Simulation summary

formula & symmetry & system & theory & substitution energy E_sub [eV] \\
\hline
AgLa3SiSe7 & P6_3 & As_Se defect (site 1 of 3), 1 in every 28 substituted & SevenNet-l3i5 (machine-learned potential) & 1.5 \\